crystal, case, functional, remark, transition level above valence band of 4H-SiC (0/-1) [eV], transition level below conduction band of 4H-SiC (0/-1) [eV], transition level above valence band of amorphous SiO2 (0/-1) [eV], transition level below conduction band of amorphous SiO2 (0/-1) [eV]
interstitial C near the interfaces of SiO2 on 4H-SiC(0001) and (000-1), "1.0 Å into the amorphous SiO2 from interface 1, the Si face, (0001), of 4H-SiC against SiO2, bonded to 1 H + 1 O + 1 Si at charge +2, bonded to 1 O + 3 Si at charge -2", HSE06, one site in one model; one charge is only metastable; includes a wider rearrangement of the stack; the defect moves or rebonds away from this site; this method missed its lab check, 4.25, -1.12, 6.48, 1.00